r2SCAN+rVV10 gives a loss peak (mostly the symmetric C-H stretch of CH3 bonded to Al) in the infrared difference spectrum (after less before, reacting groups only, field normal to the surface, 20 cm-1 line width) of the step O-AlMe(OiPr)* + H2O → O-Al(OH)(OiPr)* + CH4 (earlier: AlMe2(OiPr) monomer binds at O-H and loses Me as CH4) on amorphous InGaZnO4 with 6.9 OH per nm² (1.2 nm² cell) (remark: such values missed their lab check in r2SCAN+rVV10; one small patch, and a learned potential made the glass; the product may have lower forms) a harmonic wavenumber of 3002 cm-1.
r2SCAN+rVV10 gives the band of the Si-O stretch of O bonded to Hf and Si (mixed with the Hf-O stretch of O bonded to Hf and Si; one mode per cell) at the reacting site before the step Hf-O-H* + Zr(NMe2)4 → Hf-O-Zr(NMe2)3* + HNMe2 (earlier: HfCl4 binds at O-H and loses Cl as HCl, then H2O replaces the grafted group's Cl with OH, releasing HCl (three times)) on hydroxylated α-cristobalite SiO2(101) (single silanols, 4.9 OH/nm²) (A_cell = 1.6 nm²) (remark: such values missed their lab check in r2SCAN+rVV10) a harmonic wavenumber of 1051 cm-1 and a harmonic wavenumber with D in place of H of 1045 cm-1.
rev-vdW-DF2 predicts that the band of the bend of NH bonded to two Si (the highest in wavenumber of 3 such; one mode per cell) at the reacting site after the step N-H* + Si(nPr)Cl3 → N-Si(nPr)Cl2* + HCl on (0001)-oriented β-Si3N4 with 6.0 NH2 and 6.0 NH surface species per nm² (A_cell = 1.5 nm²) (remark: such values missed their lab check in r2SCAN+rVV10; the product may have lower forms) has a harmonic wavenumber of 1268 cm-1.
r2SCAN+rVV10 predicts that a gain peak (mostly the antisymmetric stretch of H bonded to Ge and Si) in the infrared difference spectrum (after less before, reacting groups only, field normal to the surface, 20 cm-1 line width) of the step Ge2H6(g) → Ge2H5* + H* (at neighbouring atoms of two dimers in one row (bare Si and bare Ge)) on silicon (001) (clean, 2x1 reconstruction) (A_cell = 2.4 nm²) (remark: the product may have lower forms) has a harmonic wavenumber of 1591 cm-1.
DFT (PBEsol) gives the band of the bend of OH bonded to two Hf (mixed with the bend of OH bonded to Hf and Mo; the 3rd highest in wavenumber of 4 such; one mode per cell) at the reacting site after the step O-H* + MoO2Cl2 → O-MoO2Cl* + HCl on amorphous HfO2 with 6.7 OH per nm² (1.2 nm² cell) (remark: such values missed their lab check in r2SCAN+rVV10; one small patch, and a learned potential made the glass; the product may have lower forms) a harmonic wavenumber of 729 cm-1.
r2SCAN meta-GGA gives the N_{i}-P_{N} associate in wurtzite GaN (P6_3mc) (charge -1, C1 symmetry, further mode above the host's phonon bands: the 2nd highest of 2, largest on an N with 4 Ga as neighbours) a harmonic wavenumber of 784 cm-1.
RPBE at r2SCAN's lattice predicts that the Zn_{Al}-C_{O} associate in corundum (Al2O3) (charge +2, C1 symmetry, local vibrational mode: the 2nd highest of 2, an asymmetric O-C-O stretch) (remark: its lab check passed, but had no case like this) has a harmonic wavenumber of 927 cm-1.
r2SCAN+rVV10 predicts that the band of the skeletal bend at C bonded to three C, Pt and Ru (mixed with the rock of CH2 bonded to C and Ru; Pt-C stretch of CH3 bonded to Pt; the 2nd highest in wavenumber of 4 such; one mode per cell) at the reacting site after the step Pt(MeCp)Me3 → C9H15Pt* + H* (Pt(MeCp)Me3 dissociates at a C-H bond of the ring's methyl) on Ru(0001) surface with a (2×2) overlayer of O in hcp hollows at 0.25 ML coverage (A_cell = 1.0 nm²) (remark: such values missed their lab check in r2SCAN+rVV10; the product may have lower forms) has a harmonic wavenumber of 585 cm-1.
rev-vdW-DF2 predicts that the band of the C-H stretch of CH3 bonded to two Rh (the higher in wavenumber of 2 such; one mode per cell) at the reacting site before the step Me* + H* → CH4 (earlier: CH4 dissociates at a bond to H) on bare Rh(111) (1.0 nm² cell) (remark: such values missed their lab check in r2SCAN+rVV10) has a harmonic wavenumber of 2921 cm-1.
HSE06 at r2SCAN's lattice predicts that Be on Al's site next to a vacancy of As in zinc-blende AlAs (F-43m) (charge -1, Cs symmetry, local vibrational mode: the highest of 3) has a harmonic wavenumber (64-site cell, one k-point) of 565 cm-1.
r2SCAN+rVV10 predicts that the band of the Ru-O stretch of O bonded to Ru (one mode per cell) at the reacting site after the step RuO4 → RuO3* + O* on Ir(111) (clean) (A_cell = 1.0 nm²) (remark: such values missed their lab check in r2SCAN+rVV10; the product may have lower forms) has a harmonic wavenumber of 967 cm-1.
HSE06 at r2SCAN's lattice gives N on O's site next to interstitial H in MgO (Fm-3m) (charge +1, Cs but nearly C3v symmetry, local vibrational mode: the highest of 3, mainly a stretch of N-H) a harmonic wavenumber of 3325 cm-1.